Formula; Symmetry; System; measured; Method; Result
HgCs₂O₂; No. 139; ε_biax = +2% in the (001) plane; -; PBE0@PBE; theoretical smallest valence-to-conduction band gap at the same k-point 4.346 eV
SiC; P-6m2; -; SiC (cubic, beta, F-43m): formation enthalpy -65.3 kJ/mol (298.15 K); PBEsol; formation energy 0.96 eV atom⁻¹
GaAlCs₂S₄; No. 5; ε_biax = -1.2% in the (001) plane; -; PET-OMat-S (machine-learned potential); volume 32.2 A^3/atom
SnMgNa₂; No. 194; -; -; PBE; formation energy -0.21 eV atom⁻¹
rock salt lead telluride; -; uniaxial ε_[001] = +1.5%, ε⊥ = 0; unstrained PbTe (rocksalt, Fm-3m): smallest direct gap 0.32 eV (300 K); PBE; theoretical smallest valence-to-conduction band gap at the same k-point 0.821 eV
NaLiTaNbO6; C2; +1% biaxial strain in the (100) plane; -; PBE; volume 13.6 A^3/atom
InScO₃; No. 161; -; -; r2SCAN; volume 12.3 A^3/atom
hexagonal H₂CdO₂; -; ε_biax = -0.8% in the (0001) plane; -; PBE+D3(BJ); out-of-plane strain ε⊥ for the (0001) orientation 0.672 %